Computed values

ordered HgTe0.5S0.5 (R-3m, rhombohedral) by LDA (VWN) (remark: doubtful) → density of states within about 0.2 eV of the Fermi level 0.534 states/eV per atom, mean Fermi velocity 6.040 10⁵ m/s
CoRu2 (P-3m1), on the lattice of CoAl2 by r2SCAN → density of states within about 0.2 eV of the Fermi level 1.122 states/eV per atom, mean Fermi velocity 4.379 10⁵ m/s, spin polarisation near the Fermi level -18.73 %, largest spin moment on one atom 1.989 μB
MnFe (Pm-3m) by PBEsol → density of states within about 0.2 eV of the Fermi level 1.163 states/eV per atom, mean Fermi velocity 3.046 10⁵ m/s, spin polarisation near the Fermi level 47.89 %, largest spin moment on one atom 1.764 μB
CoNiB2 (Amm2, orthorhombic) by PBEsol → density of states within about 0.2 eV of the Fermi level 0.509 states/eV per atom, mean Fermi velocity 3.405 10⁵ m/s
VNbC2 (P-6m2, hexagonal) by LDA → density of states within about 0.2 eV of the Fermi level 0.490 states/eV per atom, mean Fermi velocity 4.330 10⁵ m/s
Sr2TiRuO6 (I4/m, tetragonal), ε_biax = +1.6% in the (001) plane by PBE → density of states within about 0.2 eV of the Fermi level 0.251 states/eV per atom, spin polarisation near the Fermi level -78.85 %, largest spin moment on one atom 1.372 μB, energy relative to the unstrained cell 5.398 meV/atom, mean in-plane stress, positive in tension 4.641 GPa
ordered InGa0.5Al0.5Se3 (R3, rhombohedral), under uniaxial strain of +1.5% in the [0001] direction by PBEsol (remark: doubtful) → density of states within about 0.2 eV of the Fermi level 0.014 states/eV per atom
indium antimonide (InSb) (Immm, orthorhombic), ε_biax = -1% in the (100) plane by r2SCAN+D4 → density of states within about 0.2 eV of the Fermi level 0.371 states/eV per atom, mean Fermi velocity 13.46 10⁵ m/s